DFT results

Hf5TiTe6 (P-62m)
functional: PET-OMat-S (machine-learned potential)
formation energy: -0.66 eV/atom

trigonal Mg6IrPd2 (P-3m1)
functional: r2SCAN+SOC
formation energy: -0.40 eV/atom

tetragonal Na2CdSiSe4 (I-42m)
functional: DFT (PBEsol)
formation energy: -0.77 eV/atom

hexagonal RuCo5Cu2 (P-6m2)
functional: SOGGA
remark: doubtful: it includes the strain energy of another functional's geometry
formation energy: 0.15 eV/atom

hexagonal Ta4Nb3 (P6/mmm)
functional: OFR2
formation energy: 0.14 eV/atom

monoclinic ZrScIr3In2 (Pm)
functional: MACE-MPA-0 (machine-learned potential)
formation energy: -0.62 eV/atom

tetragonal TiTe (titanium(II) telluride) (P4/nmm)
functional: MS-B86bl
remark: doubtful: it includes the strain energy of another functional's geometry
formation energy: -0.72 eV/atom

hexagonal SrPdP (P6_3/mmc)
functional: BLYP
remark: doubtful: it includes the strain energy of another functional's geometry
formation energy: -1.03 eV/atom